First-principles data

crystal  symmetry  system  theory  remark  ionization potential (IP) [eV]  experimental value
wurtzite AlN  P63mc  (10-10) surface, d_slab = 5.4 Å  PBE+D3  -  5.61  AlN (P63mc): ionisation energy = 9.5 eV (air-exposed epitaxial film, unchanged after sputter and anneal, synchrotron ARUPS)
Ga8Te3SeS4  -  isolated sheet  WC  doubtful  5.51  -
ZrPtS2Se2  Pm  sheet, 4 layers  r²SCAN+D3(BJ)  doubtful  5.38  -
γ-GaSe  -  isolated sheet, 3 layers thick  vdW-DF  doubtful  5.42  GaSe (phase not stated): ionisation energy = 5.4 eV